First-principles data

When CH2CCH adsorbed on the Al/Sc termination of Al3Sc(111) is calculated with RPBE//rev-vdW-DF2 (remark: the same calculation in rev-vdW-DF2 missed its lab check), the formation energy (against CH4(g) and H2(g)) is 4.35 eV.
When an O atom (bonded to 1 In, 1 Ga and 1 Zn; to 1 In, 1 Ga and 2 Zn without the defect; 3.78 Å from the defect) at interstitial H (charge +1; as a hydroxyl; nearest metals Zn at 2.4 Å, Zn at 2.5 Å, In at 2.7 Å, Ga at 2.7 Å and Zn at 2.8 Å) in amorphous InGaZnO4 cooled from the melt at 3 K/ps is calculated with LAK on r2SCAN geometries (remark: such values missed their lab check; a learned potential made the glass; includes a lasting rearrangement of the glass), the quadrupole coupling C_Q of ¹⁷O is 3.63 MHz.
When wurtzite GaN containing 41.7 at.% scandium relative to total cations ((0001) monodomain film, in-plane biaxial strain -3%, a single quasi-random Ga28Sc20N48 configuration) is calculated with PBEsol (remark: not checked against measurements), the elastic constant C11 is 282 GPa, the elastic constant C12 is 153 GPa, the elastic constant C13 is 132 GPa, the elastic constant C33 is 271 GPa and the elastic constant C44 is 53 GPa.
When F on O's site in amorphous In-Ga oxide (In:Ga = 1:1) (at an O site originally bonded to Ga at 1.83 Å, In at 2.09 Å, In at 2.10 Å, Fermi level at the conduction band minimum, against ½F2 and ½O2) is calculated with HSE06 (remark: a learned potential made the glass; not checked against measurements; one site in one model), the formation energy (charge +1) is -0.55 eV.
We ran ωB97M-V//ωB97X-D3(BJ) on the gas-phase dissociative ionization e⁻ + SnH2(py) → SnH(py)⁺ + H + 2 e⁻ (py: pyridine) (remark: not checked against measurements) and found that its thermochemical threshold energy at 0 K is 8.37 eV.
When HF on unterminated 4H-SiC(11-20) (coverage 0.93 per nm², reacted: split into F (on Si) and H (on C), 1 F-H bond opened) is calculated with r2SCAN+rVV10 (remark: this method missed its lab check), the reactive adsorption energy from the gas (negative if exothermic) is -3.94 eV.
When the SiH3(NiPr2) adsorption complex on OH-covered amorphous Al2O3, with 7.2 OH groups/nm² (molecularly adsorbed at 0.90 per nm²) is calculated with r2SCAN+rVV10 (remark: one small patch, and a learned potential made the glass; the surface is metastable, as it has a lower form), the net Bader charge on the adsorbate is 0.07 e and the vacuum level shift on adsorption is -0.43 eV.
When the removal of one surface atom as H2O(g) on hydroxylated α-quartz SiO2(0001) (9.7 geminal silanols/nm²) after adsorption of 1.4 HF/nm² (surface unit cell of 1.44 nm²) is calculated with RPBE//r2SCAN+rVV10 (remark: not checked against measurements; an upper bound), the removal energy (at the easiest site found, with any ligands taken from the surface) is 0.36 eV.